{"formula": "α-AlF3(01-12) + 1 AlF3", "case": "reaction Al(en)* + 3 F* → AlF3(en)(g) (en = ethylenediamine) at the added Al atom (originally bonded to 5 F), surface unit cell of 1.92 nm²", "xc": "RPBE//r²SCAN+rVV10", "remark": "not checked against measurements", "energy cost of releasing the etch product from the surface into the gas phase [eV]": 2.47}
{"formula": "non-crystalline GaF3", "case": "ligand transfer F* + Sn(acac)2 → acac* + SnF(acac), which hands acac to a top Ga atom (originally bonded to 5 F), surface unit cell of 1.39 nm²", "xc": "ωB97M-V//r²SCAN+rVV10", "remark": "r2SCAN+rVV10 missed its lab check on barriers; a lower path may exist; a more strongly bound state lies off this path; one site of one small amorphous model", "overall activation barrier including product desorption (maximum energy increase from any state to a subsequent one) [eV]": 1.05}
{"formula": "reaction SiN(CH3)2* + H* → HN(CH3)2* + Si* on Si-terminated ZrSi2(021) (axes c < a < b)", "xc": "harmonic transition-state theory on optB88-vdW//rev-vdW-DF2", "remark": "the same calculation in rev-vdW-DF2 missed its lab check on barriers; the saddle is only one stage's, and another may be higher; DFT didn't follow the whole path", "log10 of the forward rate constant in s⁻¹ at 200 °C, per site at unit coverages": -6.0, "log10 of the forward rate constant in s⁻¹ at 300 °C, per site at unit coverages": -2.9, "log10 of the forward rate constant in s⁻¹ at 400 °C, per site at unit coverages": -0.6, "log10 of the reverse rate constant in s⁻¹ at 300 °C, per site at unit coverages": 3.7}
{"formula": "hexagonal vanadium aluminium carbide", "sg": "P6_3/mmc", "case": "Pd replacing vanadium (Pd_V)", "xc": "RPBE on r²SCAN geometries", "remark": "not checked against measurements", "solution energy of Pd relative to bulk Pd and bulk V [eV]": 1.89}
{"formula": "hydroxylated m-HfO2(-111) slab with 2.3 singly coordinated and 2.3 bridge-bonded OH groups per nm² of surface", "case": "W atom (bonded to 6 Cl, and to O of the surface) of intact adsorbed WCl6, at a coverage of 0.76/nm²", "xc": "r²SCAN ΔSCF on r²SCAN+rVV10 geometries", "remark": "not checked against measurements; at best metastable, as a reacted form is lower; a bond of the surface opens; less sure, as electrons probably drifted into a level that the hole pulls down; less sure for a transition metal in a compound", "ΔEB(W 4f7/2) relative to W bound to 6 Cl in WCl6(g) [eV]": -2.11, "W 4f7/2 core-level shift minus its initial-state part, relative to W bonded to 6 Cl in gas-phase WCl6 [eV]": -1.40}
{"formula": "amorphous As2Se3", "case": "one H2O molecule, at one cell's bottleneck, centred 2.07 Å from the nearest atom of the undisturbed glass, closest contact H to Se 2.15 Å", "xc": "r²SCAN+rVV10", "remark": "a learned potential made the glass; one of the path's saddles is unconfirmed, so the barrier may be too low; a lower path may be missing", "distance covered in the barrier-crossing hop [Å]": 3.7, "max. net displacement of a matrix atom in the diffusion jump [Å]": 1.1, "ΔE‡ for that one hop from the shallower to the deeper site (coarser settings) [eV]": 0.36, "energy barrier for that single jump from its lower-energy side at coarser settings [eV]": 0.39}
{"formula": "β-Ga2O3", "sg": "C2/m", "case": "Sr on Ga's site, charge 0, spin 1/2, on the Ga site with 6 O at a mean 2.00 Å, about C1 symmetry, nucleus: O with 2 Ga at 1.90 to 2.09 Å and 1 Sr at 2.39 Å, with the most spin", "xc": "HSE06", "remark": "a lower, rearranged state exists", "¹⁷O A-tensor eigenvalue of smallest magnitude [MHz]": 13.1, "¹⁷O principal hyperfine coupling constant (middle by magnitude) [MHz]": 15.0, "¹⁷O HFC principal value Aii (greatest in magnitude) [MHz]": -288, "core-polarization contribution to the ¹⁷O isotropic hyperfine coupling constant [MHz]": 85.9}
{"formula": "tetragonal strontium titanium oxide", "case": "Co replacing Ti (CoTi), μ_tot(q = -1) = 4 μB, μ_tot(q = -2) = 3 μB", "xc": "r2SCAN", "remark": "the spin is unsure; a lower electronic state was found; depends on the cell's size; may include a distortion of the host itself; such values missed their lab check", "emission linewidth at 0 K for hole capture by the -2 charge state [eV]": 0.45}
{"formula": "SiGe (space group F-43m) doped with 3.7×10²⁰ cm⁻³ V occupying 1.56% of the Si sublattice", "case": "ordered alloy phase, periodic dopants in the neutral charge state, undoped r2SCAN lattice vectors, spin-orbit effects omitted", "xc": "TASK on r²SCAN geometries", "remark": "not checked against measurements", "majority-spin V d level center in the VB relative to the VBM [eV]": -0.40, "bottom of the majority-spin V d level in the valence band (above the valence band edge) [eV]": -0.54, "upper bound of the majority-spin V d resonance in the valence band relative to the VBM [eV]": -0.24, "percentage filling of the majority-spin V-d level within the valence band [%]": 100, "share on V of the majority-spin V d level in the valence band [%]": 65}
{"formula": "Sr/Hf co-doped zinc-blende GaN (16.7% Sr and 16.7% Hf, as fractions of cation sites)", "case": "zero pressure, one Ga32Sr8Hf8N48 SQS", "xc": "r2SCAN", "remark": "not checked against measurements", "a [Å]": 4.743}
{"formula": "V_N–O pair near the Si3N4/GaN heterointerface on the polar faces", "case": "N-face GaN(000-1)/Si3N4, interface no. 2, 6.0 Å on the GaN side", "xc": "r2SCAN", "remark": "one site in one model; shallow levels aren't counted", "thermodynamically stable charge state for all Fermi levels in the GaN gap [e]": 1}
{"formula": "bare (111)-oriented copper surface", "case": "Al atom (bonded to O and 2 C, and to 2 Cu of the surface) of intact adsorbed AlMe2(OiPr), at a coverage of 0.67/nm²", "xc": "r²SCAN+rVV10", "bond length d(Al-O) [Å]": 1.80, "bond length d(Al-C) [Å]": 1.97, "shortest Al–Cu bond length to the surface [Å]": 2.65, "longest adsorbate–surface Al–Cu bond [Å]": 2.68, "height z (z = 0 at the top heavy atom of the adsorbate-free surface) [Å]": 2.3}
{"formula": "c-indium sesquioxide", "case": "complex of N replacing O and Mo replacing In (NO–MoIn), charge +2, C1 symmetry, local vibrational mode: the 3rd highest of 4 found about its light atoms, mostly of atoms other than the defect's N, in a phonon gap", "xc": "r2SCAN", "remark": "its lab check passed, but had no case like this", "harmonic frequency [cm⁻¹]": 282, "ν̃_harm (¹⁴N → ¹⁵N at the defect's N) [cm⁻¹]": 281}
{"formula": "SiH3SiH2SiH2 on the Si-terminated (111) surface of CoSi2 precovered with 5.4 Co/nm²", "case": "1.12 nm² surface supercell", "xc": "RPBE//rev-vdW-DF2", "remark": "the same calculation in rev-vdW-DF2 missed its lab check on clean surfaces; an adsorbate has partly split", "formation energy referenced to gas-phase SiH4 and H2 [eV]": -2.59}
{"formula": "amorphous InGaZnO4 with a surface OH density of 6.9 nm⁻²", "case": "band of the Ga-O stretch of O bonded to Ga, Hf, In and Zn (mixed with the Zn-O stretch of O bonded to Ga, Hf, In and Zn; one mode per cell) at the reacting site after the step O-HfCl3* + H2O → O-HfCl2(OH)* + HCl (earlier: HfCl4 binds at O-H and loses Cl as HCl), 1.2 nm² supercell", "xc": "rev-vdW-DF2", "remark": "such values missed their lab check in r2SCAN+rVV10; one small patch, and a learned potential made the glass; other bonds also changed, which the equation doesn't show; the product may have lower forms", "harmonic vibrational frequency [cm⁻¹]": 584}
{"formula": "reactant complex of the gas-phase protolysis Ru(CH3)Cp(CO)2 + HCOOH → Ru(HCOO)(CH3)(CO)2 + CpH", "case": "S = 0", "xc": "ωB97X-D3(BJ)", "hydrogen–carbon distance for the bond that the reaction forms [Å]": 2.93, "H-C MBO (bond formed on reaction)": 0.00}
{"formula": "Pd_1 on Au(111)", "xc": "RPBE", "remark": "the same calculation in r2SCAN+rVV10 missed its lab check on barriers", "hopping barrier along the easiest diffusion direction [eV]": 0.107}
{"formula": "AlN(000-1) under H coverage", "case": "neutral Sc atom on Al's site, 3/4 of top-layer atoms capped by H, 1.00 nm² supercell", "xc": "r²SCAN+rVV10", "remark": "charges from the smooth valence density", "Bader charge of the Sc atom (in the second atomic layer) [e]": 1.88, "Bader charge of the Sc atom (in the fourth atomic layer) [e]": 1.88, "Bader charge of the Sc atom (in the sixth atomic layer) [e]": 1.87}
{"formula": "Pca2₁ HfO2 with 6.25% Lu on cation sites, compensated by vacancies on 1.56% of O sites", "case": "one Hf30Lu2O63 quasi-random supercell as a single-domain (111) film, equibiaxial strain of +2%, Voigt axes set with 1 on the long axis and 3 on the polarization vector counted from the fluorite structure", "xc": "LDA", "remark": "not checked against measurements", "elastic constant C44 [GPa]": 82, "elastic constant C55 [GPa]": 71, "elastic constant C66 [GPa]": 111}
{"formula": "a-In–Ga–Zn–O with cation ratio In:Ga:Zn = 3:1:2", "case": "O atom (bonded to 1 In, 1 Ga and 1 Zn; 2.89 Å from the defect) at an O vacancy holding one H (charge +1; as H on metal; the missing O was bonded to 3 In and 1 Ga; nearest metals Ga at 1.9 Å, In at 2.2 Å, In at 2.3 Å, In at 2.7 Å and Zn at 3.0 Å)", "xc": "LAK on r²SCAN geometries", "remark": "such values missed their lab check; a learned potential made the glass", "oxygen-17 quadrupolar coupling C_Q [MHz]": 5.53}
{"formula": "amorphous Al2O3 with 7.2 OH per nm²", "case": "band of the symmetric Al-O stretch of OH bonded to two Al (one mode per cell), 1.1 nm² cell", "xc": "PBEsol", "remark": "such values missed their lab check in r2SCAN+rVV10; one small patch, and a learned potential made the glass; less sure, as it couples to atoms that were held", "harmonic vibrational frequency [cm⁻¹]": 620}
{"formula": "bilayer of MoSiGeN4 (N-Si-N-Mo-N-Ge-N from the bottom) on WSi2N4 midway between AbBcBbA BcCaCcB and AbBcBbA CaAbAaC stacking", "case": "stacking written from the bottom layer up, anion sites capitalized, lattice mismatch fully accommodated by strain", "xc": "HSE06-D3(BJ) on r²SCAN+rVV10 geometries", "remark": "not checked against measurements; sensitive to the layer spacing, which this method didn't relax", "stacking energy relative to AbBcBbA BcCaCcB [meV per unit cell]": 18.62}
{"formula": "wurtzite GaN", "sg": "P63mc", "case": "Ca on Ga's site next to a vacancy of N, in its lowest form at each charge", "xc": "r2SCAN", "remark": "not checked against measurements", "lowest of the three principal elastic dipole components, charge +2, Fermi level pinned to the VBM (positive = lattice dilation) [eV]": 11.7, "elastic dipole P_mid (intermediate eigenvalue, positive for outward expansion of the crystal), charge +2, EF = VBM [eV]": 21.0, "P1 in the +2 charge state for EF = Ev (elastic dipole principal values ordered P1 ≥ P2 ≥ P3, positive for dilatation of the crystal) [eV]": 21.7}
{"formula": "W on Mo's site in a stack of amorphous Al2O3 between Mo(110) electrodes with 6.2 more O per nm²", "case": "in the electrode's outer plane at interface 1, at a site bonded to 6 Mo + 3 O, 8.9×10¹³ per cm²", "xc": "r2SCAN", "remark": "one site in one model", "shortest interatomic distance from the W atom to a bonded neighbor, O [Å]": 2.150, "Bader partial charge of W [e]": 0.64}
{"formula": "4H-SiC(0001), with one H on each top Si atom", "case": "recoil ejection of C from the surface, kick along the outward normal to the C atom, which has 4 C-Si bonds to the surface and lies 2.10 Å below the highest atom, 0.98 nm² cell at 0 K, one trajectory after a recoil of 19.71 eV", "xc": "r²SCAN molecular dynamics", "local moment μ_C (within atomic spheres, t = 33.01 fs) [μ_B]": 0.96, "local moment μ_C (within atomic spheres, t = 43.8 fs) [μ_B]": 1.09, "local moment μ_C (within atomic spheres, t = 55.57 fs) [μ_B]": 1.11, "local moment μ_C (within atomic spheres, t = 69.99 fs) [μ_B]": 1.07}
{"formula": "hydrogenated amorphous SiC with 42 atomic percent hydrogen (simulated as Si40C44H60)", "case": "reaction Si-CH3 + H2S → Si-SH + CH4 of one molecule with one Si-CH3 bond, one Si–C bond (1.85 Å, chosen for a low saddle-point energy), Si under attack 4-fold coordinated by C, leaving C shared by 3 H and 1 Si at 105°, 111° and 116° to the bond", "xc": "PBE0-D3(BJ) on r²SCAN+rVV10 geometries", "remark": "the same calculation in r2SCAN+rVV10 missed its lab check on reaction energies; the glass is a bond-switching model", "E(reacted glass) + E(gas-phase by-product) − E(pristine glass) − E(gas-phase reactant) [eV]": -0.79}
{"formula": "amorphous Ga-Zn oxide (Ga:Zn = 2:1)", "case": "Ga atom (with a share of the trapped electrons; neighbours O at 1.86, 1.99 and 2.04 Å; nearest metal Zn at 2.56 Å; 3.43 Å from the defect) at interstitial H (charge -1; as a hydroxyl; nearest metals Ga at 2.4 Å, Ga at 2.4 Å, Ga at 2.7 Å, Zn at 2.8 Å and Ga at 3.1 Å)", "xc": "LAK on r²SCAN geometries", "remark": "such values missed their lab check; a learned potential made the glass; metals trap two of the electrons; includes a lasting rearrangement of the glass", "quadrupole interaction constant C_Q of the ⁷¹Ga nucleus [MHz]": -32.3, "ηQ": 0.56}
{"formula": "B diffusion along the coincidence interface of Rh(111) with bcc Ta(110)", "case": "near-coincidence match 6:5, rotated through 19.5°, Ta layer strained in plane by -0.4% and -2.4%", "xc": "r2SCAN", "remark": "this method missed its lab check; an idealized interface", "E_segr vs the solute in its ground-state site in bulk Rh (<0 = bound) [eV]": -0.25}
{"formula": "Al2O3/cation-terminated In0.5Ga0.5As(001)", "case": "Ga atom (bonded to 1 O at 1.89 Å, 1 Cl at 2.26 Å and 2 As at 2.45 to 2.53 Å; bonded to the added Cl; 0.6 Å into the In0.5Ga0.5As from the interface) at a Ga dangling bond (backed by two As and one O) with added Cl (charge 0; 0.1 Å into the In0.5Ga0.5As from the interface) in a stack", "xc": "r²SCAN ΔSCF on HSE06 geometries", "remark": "atoms' shifts narrowly missed their lab check; one small model of the interface; the alloy is an ordered stand-in", "Ga 2p core-level shift (CLS) from the mean binding energy inside the In0.5Ga0.5As in the absence of the defect [eV]": 0.52}
{"formula": "α-cristobalite SiO2(101) slab with a surface F density of 4.9 atoms/nm²", "case": "C atom (bonded to 3 H and N; C-N 1.48 Å) of intact adsorbed Hf(NEtMe)4, at a coverage of 0.61/nm²", "xc": "HSE06 ΔSCF on r²SCAN+rVV10 geometries", "remark": "not checked against measurements", "C 1s CLS referenced to C bonded to 3 H and N in free Hf(NMeEt)4, average of 4 like atoms [eV]": 0.86}
{"formula": "rutile stannic oxide", "case": "vanadium replacing Sn, minimum-energy configuration at every charge state", "xc": "r2SCAN", "remark": "not checked against measurements", "ΔV_rel (q = +1, EF = EV) [Å^3]": -8.5, "relaxation volume in charge state +1 with the Fermi level at the conduction band minimum [Å^3]": 0.1, "slope of defect formation energy vs. (001) biaxial tensile strain, charge state +1, Fermi level at VBM [meV/%]": 96, "slope of defect formation energy vs. tensile strain, uniaxial stress along [100], charge +1, Fermi level at the valence band edge [meV/%]": 19}
{"formula": "Si-Si bond cleavage in Si(SiH3)F2-SiH3 (a cluster model of silicon) by HF2⁻ in aqueous solution", "case": "etchant 1 mol dm⁻³, 1 additional explicit solvent water, associative mechanism", "xc": "ωB97M-V/C-PCM//B3LYP-D4", "remark": "this method missed its lab check; in ωB97M-V/SMD it lies below a neighboring minimum, so is no barrier from that side; with so few waters the separated reactants lie too high, so the etchant seems too reactive", "free energy of TS3 with respect to the isolated reactants at 25 °C for Si–F bond formation with 2 hydrogen transfers [kJ mol⁻¹]": 46.2}